First-principles data

gaseous ZnEt(NH2) (name: amido(ethyl)zinc) was studied in binary-encounter-Bethe (BEB) theory on Hartree-Fock orbitals with an ωB97M-V threshold (remark: not checked against measurements), where its total ionization cross section at an incident electron energy of 10 eV equals 0.164 Å², its total ionization cross section at an incident electron energy of 12 eV equals 0.692 Å², its total ionization cross section at an incident electron energy of 15 eV equals 1.75 Å², its total ionization cross section at an incident electron energy of 20 eV equals 4.07 Å², its total ionization cross section at an incident electron energy of 30 eV equals 7.45 Å² and its total ionization cross section at an incident electron energy of 50 eV equals 10.4 Å². gaseous Se2 (name: diselenium) was studied in binary-encounter-Bethe (BEB) theory on Hartree-Fock orbitals with an ωB97M-V threshold (remark: not checked against measurements), where its total ionization cross section at an incident electron energy of 10 eV equals 0.270 Å², its total ionization cross section at an incident electron energy of 12 eV equals 1.18 Å², its total ionization cross section at an incident electron energy of 15 eV equals 2.78 Å², its total ionization cross section at an incident electron energy of 20 eV equals 4.94 Å², its total ionization cross section at an incident electron energy of 30 eV equals 7.30 Å² and its total ionization cross section at an incident electron energy of 50 eV equals 8.60 Å². gaseous CuS (name: copper monosulfide) was studied in binary-encounter-Bethe (BEB) theory on Hartree-Fock orbitals with an ωB97M-V threshold (remark: not checked against measurements; Hartree-Fock's electronic state may differ from DFT's), where its total ionization cross section at an incident electron energy of 10 eV equals 0.286 Å², its total ionization cross section at an incident electron energy of 12 eV equals 1.01 Å², its total ionization cross section at an incident electron energy of 15 eV equals 2.05 Å², its total ionization cross section at an incident electron energy of 20 eV equals 3.56 Å², its total ionization cross section at an incident electron energy of 30 eV equals 5.44 Å² and its total ionization cross section at an incident electron energy of 50 eV equals 6.87 Å². gaseous PhOMe (name: anisole) was studied in binary-encounter-Bethe (BEB) theory on Hartree-Fock orbitals with an ωB97M-V threshold (remark: not checked against measurements), where its total ionization cross section at an incident electron energy of 10 eV equals 0.465 Å², its total ionization cross section at an incident electron energy of 12 eV equals 1.20 Å², its total ionization cross section at an incident electron energy of 15 eV equals 2.53 Å², its total ionization cross section at an incident electron energy of 20 eV equals 5.61 Å², its total ionization cross section at an incident electron energy of 30 eV equals 10.7 Å² and its total ionization cross section at an incident electron energy of 50 eV equals 15.3 Å².